Calculated properties

[r²SCAN+U] Mo4SrBa3O16 in P1: r2SCAN+U BTE 4ph share of heat-carrying phonon scattering at T = 300 K = 10.0 %
[r²SCAN+U+rVV10] zinc-blende cobalt(II) oxide: r2SCAN+U BTE 4ph share of heat-carrying phonon scattering at T = 300 K = 20.5 %, MFP above which phonons contribute half of κ_L at 300 K from the Boltzmann transport equation with r²SCAN+U = 127.0 nm, increase in lattice thermal conductivity on full isotopic purification at 300 K (dispersion-corrected r2SCAN+U) = 0.07 %
[r²SCAN+U+rVV10] VHfCl6 in P-31c: r2SCAN+U BTE 4ph share of heat-carrying phonon scattering at T = 300 K = 11.0 %, MFP above which phonons contribute half of κ_L at 300 K from the Boltzmann transport equation with r²SCAN+U = 21.5 nm
[r²SCAN+U] AgAsO4 in C2/c: r2SCAN+U BTE 4ph share of heat-carrying phonon scattering at T = 300 K = 17.2 %
[r²SCAN+U+rVV10] IrFeBr6 in C2, temperature: 300: r2SCAN+U BTE 4ph share of heat-carrying phonon scattering at T = 300 K = 8.0 %, MFP above which phonons contribute half of κ_L at 300 K from the Boltzmann transport equation with r²SCAN+U = 31.7 nm
[r²SCAN+U] Cu7BiO12 in Im-3: r2SCAN+U BTE 4ph share of heat-carrying phonon scattering at T = 300 K = 15.0 %
[r²SCAN+U] LiNbO3-type ZnTiO3 in R3c: r2SCAN+U BTE 4ph share of heat-carrying phonon scattering at T = 300 K = 10.9 %
[r²SCAN+U] MgTi2O10P2 in P2_1/c: r2SCAN+U BTE 4ph share of heat-carrying phonon scattering at T = 300 K = 8.8 %
[r²SCAN+U+rVV10] TiICl2 in P-1: r2SCAN+U BTE 4ph share of heat-carrying phonon scattering at T = 300 K = 10.3 %, MFP above which phonons contribute half of κ_L at 300 K from the Boltzmann transport equation with r²SCAN+U = 22.7 nm
[r²SCAN+U] SrPrCoO4 in I4mm: r2SCAN+U BTE 4ph share of heat-carrying phonon scattering at T = 300 K = 5.3 %, relative increase in r²SCAN+U κ_ph at T = 300 K with isotope scattering switched off = 0.16 %
[r²SCAN+U] TiNb3O6 in R-3: r2SCAN+U BTE 4ph share of heat-carrying phonon scattering at T = 300 K = 2.7 %
[r²SCAN+U] MnMg2F6 in P4_2/mnm, temperature: 300: r2SCAN+U BTE 4ph share of heat-carrying phonon scattering at T = 300 K = 8.9 %, MFP above which phonons contribute half of κ_L at 300 K from the Boltzmann transport equation with r²SCAN+U = 16.9 nm
[r²SCAN+U] Cr2AgYO8 in I-4: r2SCAN+U BTE 4ph share of heat-carrying phonon scattering at T = 300 K = 10.6 %
[r²SCAN+U] tetragonal barium tungstate: r2SCAN+U BTE 4ph share of heat-carrying phonon scattering at T = 300 K = 9.0 %, relative increase in r²SCAN+U κ_ph at T = 300 K with isotope scattering switched off = 0.32 %
[r²SCAN+U] Fe2GeO5 in Pnnm, temperature: 300: r2SCAN+U BTE 4ph share of heat-carrying phonon scattering at T = 300 K = 8.3 %, MFP above which phonons contribute half of κ_L at 300 K from the Boltzmann transport equation with r²SCAN+U = 52.3 nm
[r²SCAN+U] TcMnDy2O6 in P2_1/c, temperature: 300: r2SCAN+U BTE 4ph share of heat-carrying phonon scattering at T = 300 K = 18.0 %, MFP above which phonons contribute half of κ_L at 300 K from the Boltzmann transport equation with r²SCAN+U = 30.7 nm
[r²SCAN+U+rVV10] Ni3V2O8 in Cmce, temperature: 300: r2SCAN+U BTE 4ph share of heat-carrying phonon scattering at T = 300 K = 3.0 %, MFP above which phonons contribute half of κ_L at 300 K from the Boltzmann transport equation with r²SCAN+U = 89.4 nm
[r²SCAN+U] SnMn2CaO6 in P2_1, temperature: 300: r2SCAN+U BTE 4ph share of heat-carrying phonon scattering at T = 300 K = 14.0 %, MFP above which phonons contribute half of κ_L at 300 K from the Boltzmann transport equation with r²SCAN+U = 48.2 nm
[r²SCAN+U] VMg2O3 in C2/m, temperature: 300: r2SCAN+U BTE 4ph share of heat-carrying phonon scattering at T = 300 K = 5.2 %, MFP above which phonons contribute half of κ_L at 300 K from the Boltzmann transport equation with r²SCAN+U = 51.1 nm
[r²SCAN+U] Ti2VO4 in C2/m, temperature: 300: r2SCAN+U BTE 4ph share of heat-carrying phonon scattering at T = 300 K = 2.9 %, MFP above which phonons contribute half of κ_L at 300 K from the Boltzmann transport equation with r²SCAN+U = 42.2 nm
[r²SCAN+U+rVV10] CrScCl6 in P-31c: r2SCAN+U BTE 4ph share of heat-carrying phonon scattering at T = 300 K = 12.0 %, MFP above which phonons contribute half of κ_L at 300 K from the Boltzmann transport equation with r²SCAN+U = 23.7 nm
[r²SCAN+U] Mn3Ca2O8 in C2/m, temperature: 300: r2SCAN+U BTE 4ph share of heat-carrying phonon scattering at T = 300 K = 2.6 %, MFP above which phonons contribute half of κ_L at 300 K from the Boltzmann transport equation with r²SCAN+U = 65.4 nm
[r²SCAN+U] delafossite CuGaO2 in R-3m: r2SCAN+U BTE 4ph share of heat-carrying phonon scattering at T = 300 K = 14.3 %
[r²SCAN+U] VMn2O5 in Pnma, temperature: 300: r2SCAN+U BTE 4ph share of heat-carrying phonon scattering at T = 300 K = 14.2 %, MFP above which phonons contribute half of κ_L at 300 K from the Boltzmann transport equation with r²SCAN+U = 14.5 nm